First-principles data

Q: What does vdW-DF-cx give for Hf2Zr2C (P4mm) (2:2 superlattice)?
A: The computed energy band gap is 0.00 eV.